With r2SCAN molecular dynamics, we obtain for the recoil ejection of O from the surface of TiN(100) slab, bare before N was replaced by 2 O at 8.4 per nm² (kick along the outward normal to the O atom, which has 3 O-Ti bonds to the surface and lies 0.21 Å below the highest atom, 0.71 nm² cell at 0 K, one trajectory after a recoil of 11.51 eV) a magnetic moment within the O's atomic spheres (at 4.63 fs) of 0.00 μB, a magnetic moment within the O's atomic spheres (at 9.63 fs) of 0.00 μB, a magnetic moment within the O's atomic spheres (at 14.37 fs) of 0.00 μB, a magnetic moment within the O's atomic spheres (at 21.11 fs) of 0.80 μB, a magnetic moment within the O's atomic spheres (at 29.07 fs) of 0.95 μB and a magnetic moment within the O's atomic spheres (at 38.3 fs) of 1.07 μB.

With r2SCAN+rVV10//rev-vdW-DF2, we obtain for Hf(NH2)Br4 adsorbed on Hf/N-terminated HfN(100) (remark: the same calculation in rev-vdW-DF2 missed its lab check) a formation energy (against Hf(s), HBr(g), NH3(g) and H2(g)) of -12.42 eV.